At the LAK with a full core hole on r²SCAN geometries level, an O atom (of a hydroxyl; neighbours Ga at 1.97 Å (which has 5 O), Ga at 1.99 Å (6 O); H at 0.970 Å; 0.97 Å from the defect) at interstitial H (charge +1; as a hydroxyl; nearest metals Ga at 2.5 Å, Ga at 2.5 Å, Ga at 2.7 Å, Ga at 3.3 Å and Ga at 3.5 Å) in a-In-Ga-O (cation ratio In:Ga = 1:2) (spectral broadening 1 eV, measured ZnO peak used as the energy calibration standard) (remark: such values missed their lab check; a learned potential made the glass) shows an onset of the O K-edge absorption (where the cross-section reaches 0.25 Mb) of 534.00 eV, a centroid of the O K-edge absorption (over 528 to 548 eV) of 539.58 eV, a peak energy of the O K-edge absorption (1st of 2 peaks) of 536.2 eV and a peak energy of the O K-edge absorption (2nd of 2 peaks) of 541.1 eV.
At the r²SCAN with a full core hole level, an O atom (neighbours Ga at 1.82 Å (which has 4 O), Zn at 2.00 Å (4 O), In at 2.18 Å (6 O)) in amorphous oxide with a metal composition of In:Ga:Zn = 1:4:1 (defect-free, melt-quenched sample 5, broadened by 1 eV, energy scale aligned to the experimental peak of ZnO) (remark: such values missed their lab check; a learned potential made the glass) shows an onset of the O K-edge absorption (where the cross-section reaches 0.25 Mb) of 531.95 eV, a centroid of the O K-edge absorption (over 528 to 548 eV) of 538.53 eV, a peak energy of the O K-edge absorption (1st of 3 peaks) of 534.2 eV, a peak energy of the O K-edge absorption (2nd of 3 peaks) of 537.9 eV and a peak energy of the O K-edge absorption (3rd of 3 peaks) of 544.9 eV.
According to r²SCAN with a full core hole, an O atom (neighbours Zn at 1.85 Å (which has 3 O), In at 2.03 Å (4 O), In at 2.22 Å (6 O); 3.19 Å from the defect) at an O vacancy (charge +2; the missing O was bonded to 2 In and 1 Zn; nearest metals Zn at 2.0 Å, In at 2.0 Å, In at 2.6 Å, Ga at 3.1 Å and Ga at 3.2 Å) in a-InGaZnO$_{4}$ cooled at a rate of 270 × 10¹² K/s (spectral broadening 1 eV, measured ZnO peak used as the energy calibration standard) (remark: such values missed their lab check; a learned potential made the glass) has an onset of the O K-edge absorption (where the cross-section reaches 0.25 Mb) of 530.84 eV, a centroid of the O K-edge absorption (over 528 to 548 eV) of 538.43 eV, a peak energy of the O K-edge absorption (1st of 3 peaks) of 533.9 eV, a peak energy of the O K-edge absorption (2nd of 3 peaks) of 539.7 eV and a peak energy of the O K-edge absorption (3rd of 3 peaks) of 543.6 eV.
According to r²SCAN with half a core hole, an O atom (neighbours Zn at 1.95 Å (which has 4 O), Zn at 2.02 Å (5 O), In at 2.18 Å (5 O), In at 2.44 Å (6 O)) in amorphous In-Zn oxide (In:Zn = 2:1) (defect-free, quenched sample 8, 1 eV broadening, energy scale calibrated to ZnO's measured peak) (remark: such values missed their lab check; a learned potential made the glass) has an onset of the O K-edge absorption (where the cross-section reaches 0.25 Mb) of 531.40 eV, a centroid of the O K-edge absorption (over 528 to 548 eV) of 538.41 eV, a peak energy of the O K-edge absorption (1st of 2 peaks) of 533.4 eV and a peak energy of the O K-edge absorption (2nd of 2 peaks) of 538.6 eV.
At the r²SCAN with half a core hole level, an O atom (neighbours Ga at 1.89 Å (which has 3 O), Ga at 1.89 Å (5 O), Zn at 1.96 Å (4 O); 3.18 Å from the defect) at an O vacancy (charge 0; the missing O was bonded to 2 Ga and 1 Zn; nearest metals Zn at 1.5 Å, Ga at 1.9 Å, Ga at 2.4 Å, Ga at 2.9 Å and Zn at 3.2 Å) in a-Ga-Zn-O (cation ratio Ga:Zn = 1:2) (spectral broadening 1 eV, measured ZnO peak used as the energy calibration standard) (remark: such values missed their lab check; a learned potential made the glass; includes a lasting rearrangement of the glass) shows an onset of the O K-edge absorption (where the cross-section reaches 0.25 Mb) of 532.10 eV, a centroid of the O K-edge absorption (over 528 to 548 eV) of 539.01 eV, a peak energy of the O K-edge absorption (1st of 3 peaks) of 534.9 eV, a peak energy of the O K-edge absorption (2nd of 3 peaks) of 537.8 eV and a peak energy of the O K-edge absorption (3rd of 3 peaks) of 544.7 eV.
At the r²SCAN with half a core hole level, an O atom (neighbours Ga at 1.85 Å (which has 4 O), Zn at 2.02 Å (4 O), Ga at 2.15 Å (6 O), In at 2.17 Å (5 O); 3.77 Å from the defect) at an O vacancy (charge +2; the missing O was bonded to 1 In, 2 Ga and 1 Zn; nearest metals In at 2.0 Å, Ga at 2.0 Å, Zn at 2.2 Å, Ga at 2.4 Å and Ga at 3.4 Å) in amorphous oxide with a metal composition of In:Ga:Zn = 2:3:1 (spectral broadening 1 eV, measured ZnO peak used as the energy calibration standard) (remark: such values missed their lab check; a learned potential made the glass; includes a lasting rearrangement of the glass) shows an onset of the O K-edge absorption (where the cross-section reaches 0.25 Mb) of 532.67 eV, a centroid of the O K-edge absorption (over 528 to 548 eV) of 538.93 eV, a peak energy of the O K-edge absorption (1st of 3 peaks) of 535.2 eV, a peak energy of the O K-edge absorption (2nd of 3 peaks) of 538.9 eV and a peak energy of the O K-edge absorption (3rd of 3 peaks) of 542.9 eV.